When monoclinic ZrGaCuTe3 in P21/m is calculated with r2SCAN+rVV10, the 3d orbital population per Cu atom (occupied states) is 9.8, the occupied Cu 3d band center relative to the valence band maximum is -3.02 eV, the 4s orbital population per Ga atom (occupied states) is 1.8, the occupied Ga 4s band center relative to the valence band maximum is -4.76 eV, the 4p orbital population per Ga atom (occupied states) is 1.3 and the 4d orbital population per Zr atom (occupied states) is 2.9.

We ran DFT (r2SCAN) on monoclinic BiBaO2F in P21/m and found that its energy above the hull (EAH) is 50 meV/atom, its cohesive energy is 4.66 eV/atom, its density ρ is 6.05 g/cm³ and its E_form (SOC) is -2.411 eV/atom.

When KNaAmTaO5 in P4/nmm is calculated with DFT (r2SCAN), the EFG tensor eigenvalue Vzz for K is 1.97 ×10²¹ V/m², the EFG asymmetry parameter η at the K site is 0.00, the K quadrupolar coupling constant CQ (absolute value) is 2.87 MHz, the highest K NQR frequency is 1.43 MHz, the EFG tensor eigenvalue Vzz for Na is 0.73 ×10²¹ V/m² and the EFG asymmetry parameter η at the Na site is 0.00.

When cubic In12RhY4 in Im-3m is calculated with DFT (r2SCAN), the density of states at the Fermi level is 0.27 per eV per atom.

We ran DFT (r2SCAN) on hexagonal SnNi2Sc in P63/mmc and found that its R at λ = 450 nm is 43 %, its R at λ = 550 nm is 45 %, its R at λ = 633 nm is 48 % and its R at λ = 650 nm is 48 %.

When orthorhombic CuGdBaSe3 in Cmcm is calculated with r2SCAN+rVV10, the mean Gd spin magnetic moment including the spin polarization it induces is 7 μ_B.

When monoclinic Rh2GeAs in P21/m is calculated with DFT (r2SCAN), the ħω_p (intraband, unscreened) is 3.55 eV, the lowest unscreened intraband plasma energy over electric-field directions is 2.24 eV, the lowest plasmon energy is 20.20 eV, the solar absorptivity of the opaque material is 50 %, the daylight transmittance of a 10 nm film is 19 % and the spectral width of the indefinite-permittivity range is 0.00 eV.

We ran DFT (r2SCAN) on orthorhombic GaAuV4 in Cmmm and found that its N(EF) with SOC is 0.89 per eV per atom.

We ran r2SCAN+rVV10 on monoclinic ErPrK2S4 in P2/m and found that its me* (DOS) is 1.0 m₀, its conduction band effective density of states Nc at 300 K is 2.6e+19 cm⁻³, its energy distance from the lowest conduction band to the next is 0.05 eV, its hole effective mass is 0.89 m₀, its mdh* is 1.6 m₀ and its effective density of states in the valence band at 300 K is 4.9e+19 cm⁻³.

We ran DFT (r2SCAN) on orthorhombic ZnAu2Na2 in Immm and found that its imaginary dielectric function ε2 (interband only) at 3 eV is 2.5 and its imaginary dielectric function ε2 (interband only) at 5 eV is 3.0.

We ran r2SCAN shifted to the HSE06 gap on orthorhombic BaLiKH4 in Cmcm and found that its static refractive index n(0) is 1.83, its ε_inf is 3.34, its 589 nm refractive index is 1.89, its long-wavelength birefringence is 0.022, its birefringence at 589 nm is 0.026 and its Vd is 19.

When perovskite MgNaH3 is calculated with DFT (r2SCAN), the C44 is 35.9 GPa, the C55 is 25.3 GPa and the C66 is 37.5 GPa.

When monoclinic SnScAgTe3 in P21/m is calculated with DFT (r2SCAN), the Eg (r2SCAN, no SOC) is 0.70 eV.

When BaLaON in Pca21 is calculated with DFT (r2SCAN), the formation energy is -2.09 eV/atom.

When triclinic C12H14N2O3 in P-1 is calculated with r2SCAN+rVV10, the C45 is -1.8 GPa, the C46 is 3.4 GPa and the C56 is -0.7 GPa.

We ran DFT (r2SCAN) on cubic RhNiMgSb in F-43m and found that its density of states at the Fermi level is 0.60 per eV per atom.